Task: estimate the r²SCAN result for Sb on Ti's site in Pb2ZrTiO6 (space group R3m) (remark: this charge state isn't settled).
Answer: Sb–O nearest-neighbour bond length for charge +1 1.95 Å, Sb displacement from the ideal lattice site, charge state +1 0.10 Å, Sb–O nearest-neighbour bond length for charge -1 2.09 Å and Sb displacement from the ideal lattice site, charge state -1 0.04 Å

Task: estimate the DD-RSH-CAM result for a Sb dopant on a Cu site (Sb_{Cu}) in cuprite (Cu2O) (remark: this charge state isn't settled).
Answer: Sb–O nearest-neighbour bond length for charge +1 2.21 Å, Sb displacement from the ideal lattice site, charge state +1 0.01 Å, Sb–O nearest-neighbour bond length for charge 0 2.24 Å and Sb displacement from the ideal lattice site, charge state 0 0.00 Å

Task: estimate the DD-RSH-CAM result for a Sb dopant on a Sc site (Sb_{Sc}) in cubic O3Sc2 (8a site, CN = 6 (O), d_avg = 2.12 Å).
Answer: Sb–O nearest-neighbour bond length for charge +2 1.98 Å, Sb displacement from the ideal lattice site, charge state +2 0.00 Å, Sb–O nearest-neighbour bond length for charge 0 2.09 Å and Sb displacement from the ideal lattice site, charge state 0 0.14 Å

Q: What does HSE06 give for a Sb dopant on a Zr site (Sb_{Zr}) in tetragonal O4SiZr (space group I4_1/amd)?
A: The Sb–O nearest-neighbour bond length for charge +1 is 2.06 Å, the Sb displacement from the ideal lattice site, charge state +1 is 0.00 Å, the Sb–O nearest-neighbour bond length for charge -1 is 2.25 Å and the Sb displacement from the ideal lattice site, charge state -1 is 0.00 Å.

Task: estimate the DD-RSH-CAM result for Sb on Nb's site in B-Nb2O5 (space group C2/c) (remark: this charge state isn't settled).
Answer: Sb–O nearest-neighbour bond length for charge -2 1.94 Å and Sb displacement from the ideal lattice site, charge state -2 0.15 Å

Q: What does r²SCAN give for Sb on Si's site in alpha-quartz SiO2 (space group P3221)?
A: The Sb–O nearest-neighbour bond length for charge +1 is 1.85 Å, the Sb displacement from the ideal lattice site, charge state +1 is 0.07 Å, the Sb–O nearest-neighbour bond length for charge 0 is 1.92 Å, the Sb displacement from the ideal lattice site, charge state 0 is 0.32 Å, the Sb–O nearest-neighbour bond length for charge -1 is 2.02 Å and the Sb displacement from the ideal lattice site, charge state -1 is 0.74 Å.

Q: What does HSE06 give for a Sb dopant on an In site (Sb_{In}) in bixbyite In2O3 (space group Ia-3) (8a site, CN = 6 (O), d_avg = 2.18 Å)?
A: The Sb–O nearest-neighbour bond length for charge +2 is 2.01 Å and the Sb displacement from the ideal lattice site, charge state +2 is 0.01 Å.